{"compound": "reaction Ni(Me-amd)2(g) + [Al(CH3)2Cl]2(g) → NiAl(s) + Al(Me-amd)Cl2(g) + CH3NC(CH3)NCH2(g) + 1/2 H2(g) + 4 CH3(g)", "system": "Me-amd: N,N'-dimethylacetamidinate", "method": "ωB97M(2) with measured sublimation enthalpies and rev-vdW-DF2's formation energy of the solid", "remark": "the same calculation in ωB97M-V missed its lab check", "reaction enthalpy at 298 K [eV]": 6.53}